Simulation summary

Task: estimate the r2SCAN+D3(BJ) result for a sheet of Ga2SeS (P-3m1) (1 layer).
Answer: cleaving energy 0.27 J/m²

Q: What does r2SCAN+D4+SOC give for a nanosheet of rhombohedral InTe (#166) (3-layer-thick film)?
A: The cleaving energy is 0.20 J/m².

Task: estimate the HSE06+D3 result for a nanosheet of hexagonal YHBrI (#186) (2-layer-thick film).
Answer: cleaving energy 0.17 J/m²

Task: estimate the HSE06+D3 result for a nanosheet of rhombohedral CaBi₂S₄ (#166) (2-layer-thick film).
Answer: cleaving energy 0.22 J/m²

Q: What does r2SCAN+D3(BJ)+SOC give for a nanosheet of monoclinic CdClI (#11) (3-layer-thick film)?
A: The cleaving energy is 0.17 J/m².

Task: estimate the r2SCAN+D3(BJ)+SOC result for a nanosheet of orthorhombic Bi₂Sb₂S₃Se₃ (#26) (2-layer-thick film).
Answer: cleaving energy 0.51 J/m²

Task: estimate the r2SCAN+D3(BJ) result for a nanosheet of rhombohedral H₃OBr (#160) (1-layer).
Answer: cleaving energy 0.19 J/m²

Task: estimate the r2SCAN+rVV10 result for a nanosheet of rhombohedral MnC₂O₆ (#148) (4-layer-thick film).
Answer: cleaving energy 0.31 J/m²

Task: estimate the rVV10 result for a nanosheet of rhombohedral Sc₃CF₃ (#148) (1-layer).
Answer: cleaving energy 0.43 J/m²

Q: What does vdW-DF-C09 give for a nanosheet of trigonal GeTe (#156) (3-layer-thick film)?
A: The cleaving energy is 0.52 J/m².

Task: estimate the r2SCAN+rVV10 result for a nanosheet of monoclinic TlAu₃O₆ (#12) (2-layer-thick film).
Answer: cleaving energy 0.58 J/m²

Q: What does HSE06+D3 give for a nanosheet of triclinic Si₂Te₂I (#2) (4-layer-thick film)?
A: The cleaving energy is 0.15 J/m².

Task: estimate the rVV10 result for a nanosheet of trigonal PtPdTe₃Se (#156) (3-layer-thick film).
Answer: cleaving energy 0.84 J/m²

Q: What does rVV10 give for a sheet of Ti2SiAsTe2 (P-4m2) (3 layers) (remark: doubtful)?
A: The cleaving energy is 0.45 J/m².

Task: estimate the rVV10 result for a nanosheet of monoclinic Hf₃Ta₂S₂Se₈ (#8) (2-layer-thick film).
Answer: cleaving energy 0.44 J/m²

Task: estimate the rVV10 result for a sheet of Ni5GeS2 (I4/mmm) (1 layer).
Answer: cleaving energy 0.57 J/m²

Q: What does r2SCAN+D4 give for a sheet of UB2O6 (C2) (1 layer)?
A: The cleaving energy is 0.35 J/m².

Q: What does r2SCAN+rVV10 give for a nanosheet of monoclinic NaAlP₂Se₆ (#5) (2-layer-thick film)?
A: The cleaving energy is 0.25 J/m².

Task: estimate the r2SCAN+D3(BJ) result for a nanosheet of trigonal NiSe₂ (#164) (1-layer).
Answer: cleaving energy 0.57 J/m²

Task: estimate the rVV10 result for a nanosheet of rhombohedral Ga₂S₂Te (#166) (2-layer-thick film).
Answer: cleaving energy 0.41 J/m²

Q: What does DFT (LDA) give for a nanosheet of monoclinic Zr₂Sn₃S₇Se₃ (#8) (1-layer)?
A: The cleaving energy is 0.23 J/m².

Task: estimate the rVV10 result for a nanosheet of orthorhombic SrThBr₆ (#51) (1-layer).
Answer: cleaving energy 0.29 J/m²

Task: estimate the r2SCAN+rVV10 result for a nanosheet of lizardite (Mg₃H₄Si₂O₉) (#157) (2-layer-thick film).
Answer: cleaving energy 0.94 J/m²

Task: estimate the r2SCAN+D3(BJ) result for a nanosheet of monoclinic Hf₃VS₂Se₆ (#8) (1-layer).
Answer: cleaving energy 0.36 J/m²